DFT results

Σ13 (111) twist grain boundary in fcc Cu; PBEsol (remark: not checked against measurements); work of separation: 2.87 J/m^2
hcp Ru(10-10) / 6.9 O atoms nm⁻² / hcp Ru(10-10), listed from the bottom up, close-packed rows parallel; r2SCAN (remark: this method missed its lab check; an idealized interface; the parted faces rebuild); minimum work of separation: 4.02 J/m^2
[1-10] symmetric tilt grain boundary Σ67(337) in FCC Rh; r2SCAN (remark: not checked against measurements; a lower structure may exist; the work of separation may be too high; may not be converged); work of separation: 4.16 J/m^2
(30-34) twin boundary of WC-structured TaN; RPBE (remark: not checked against measurements; a lower structure may exist; the cut leaves faces that lie above the crystal's plain ones); work of separation: 3.73 J/m^2
Σ9 (114)[1-10] symmetric tilt grain boundary in bcc Mo; RPBE (remark: not checked against measurements); work of separation: 3.98 J/m^2